Calculated properties

formula & symmetry & system & method & remark & mean electron mass [electron masses] \\
\hline
Mo2S3Se & P2/m & sheet, 2 layers & LDA & doubtful & 0.76 \\